Within r2SCAN, an O atom (bonded to 3 Ga; 2.89 Å from the defect) at an O vacancy with one H 2.6 Å away (charge -1; as H on metal; the missing O was bonded to 1 In and 2 Ga; the metals nearest to the vacant site are Ga at 1.4 Å, In at 1.9 Å, Ga at 2.1 Å, Zn at 3.1 Å and Ga at 3.4 Å) in amorphous In-Ga-Zn oxide (In:Ga:Zn = 1:4:1) (remark: not checked against measurements; a learned potential made the glass; metals trap two of the electrons, and in HSE06 such forms are almost never as stable as charge +1; without the cell's charged background, about 0.2 eV higher per unit of positive charge; with the core hole its sign may differ) is found to have an initial-state O 1s binding energy relative to the average for oxygen in the defect-free film of 0.14 eV and an initial-state contribution to the O 1s binding energy shift, referenced to the same atom with no defect present of -0.25 eV.